Calculations on an ultrathin sheet of InGa₃Se₃S (space group #6) (2-layer-thick film) with HSE06+D3 yield a cleavage energy of 0.21 J/m2.
Calculations on Co₄Pt₅Ni (space group #123) with AM05 (remark: doubtful: it includes the strain energy of another functional's geometry) yield a formation energy of -0.05 eV/atom.
With r2SCAN+rVV10, we obtain for the (101) La₂Y₄Sn₃O₂ surface (space group #139) (13.7 Å thin film) a surface energy of 1.15 J/m2.
Calculations on a neutral N interstitial in Mo2Rh5Co (space group Amm2) (32-atom cell) with HISS (remark: doubtful) yield a net spin moment of the cell of 10.2 μB.
Calculations on the (100) BaMg₅Ga₂ surface (space group #71) (11.2 Å thin film) with HSE12 yield a calculated band gap of 0.00 eV.
With vdW-DF3-opt1, we obtain for RhPt2Zn4 (space group I4/mmm) a formation energy of -0.44 eV/atom.
Calculations on the (110) Mo₂IrCo surface (space group #123) (5.7 Å thin film) with DFT-HSE06 yield a calculated band gap of 0.00 eV.
With HSE12s+SOC, we obtain for an ultrathin sheet of HfSeH₂ (space group #166) (3-layer-thick film) an electron affinity of 4.62 eV.
Calculations on the (001) TaW₃Mo₈ surface (space group #71) (14.2 Å thin film) with MS-B86bl yield a work function of 3.76 eV.
With HSE06@PBE, we obtain for a (001) film of KHgSe (about 7 Å thick (on the ordered crystal's own axes), with Cs for the outermost K) an electron affinity of 1.15 eV.
Calculations on a neutral zinc-on-magnesium antisite (ZnMg) (site 3 of 3) in Mg₃Cd₂Zn₃O₈ (space group #156) (48 atoms/cell) with DFT-r2SCAN yield a mean outward shift of the defect site's first shell of neighbours of 0.009 Å and a largest shift of a host atom of 0.010 Å.
With DFT-HSE06, we obtain for RbAgH2Br4 (space group I222) a formation energy of -0.78 eV/atom.